Simulation summary

| Compound | Symmetry | Case | Functional | Maximum host-atom displacement [Å] |
|---|---|---|---|---|
| NaAuS₂O₈ | P2₁/c | neutral Sᵢ, 48 atoms/cell | hybrid DFT (HSE06) | 1.116 |
| Rh₂Ga₅ | P1̄ | neutral Bᵢ, 28 atoms/cell | DFT (r2SCAN) | 1.393 |
| Zr6PdSn2 | P31m | neutral Sn interstitial, 27-atom cell | DFT (r2SCAN) | 2.751 |
| Y₈NSe₃S₃ | R3̄m | neutral Yᵢ, 30 atoms/cell | DFT (r2SCAN) | 0.340 |
| Zr5RhZn4 | P4/mmm | neutral B interstitial, 40-atom cell | DFT (r2SCAN) | 0.507 |
| Y₃Sb | P1 | neutral Yᵢ, 32 atoms/cell | DFT (PBEsol) | 1.298 |
| La₂IrPt₃Si₄ | P4̄m2 | neutral Cᵢ, 40 atoms/cell | DFT (r2SCAN) | 0.367 |
| BePbZn6S8 | Cm | neutral S vacancy (site 3 of 8), 32-atom cell | DFT (r2SCAN) | 0.721 |